Q: What does r²SCAN give for the (311) facet of tantalum (Ta) in Im-3m (6.4 Å film)?
A: The work function Φ is 3.92 eV.
When Ta (Im-3m) is measured, the work function is 4.12 eV (thermionic cathode material).

Task: estimate the GGA-PBEsol result for the (10-10) facet of NiCuAl4 in P-3m1 (7.3 Å film).
Answer: work function Φ 4.25 eV

Task: estimate the HSEsol result for a two-dimensional (2D) nanosheet of Mn2SSe2 in R-3m (1 layer) (remark: doubtful: this k-mesh is coarse for a metal).
Answer: work function Φ 5.90 eV

Task: estimate the HSE result for a (100) film of AlB2P2As (about 9 Å thick (on the ordered crystal's own axes)) (remark: doubtful).
Answer: work function Φ 5.00 eV

Task: estimate the optB88-vdW result for the (10-10) facet of LiYCu2P2 in P-3m1 (6.8 Å film).
Answer: work function Φ 4.40 eV

Task: estimate the DFT-LDA result for the (010) facet of Sc4NS in C2/m (8.4 Å film).
Answer: work function Φ 3.13 eV

Q: What does GGA-PBEsol give for the (110) facet of LaScPd2 in P4/mmm (7.2 Å film)?
A: The work function Φ is 3.09 eV.

Q: What does BEEF-vdW give for a (110)-cut slab of FeIr4Zn (about 8 Å thick, with Co for the outermost Fe)?
A: The work function Φ is 5.39 eV.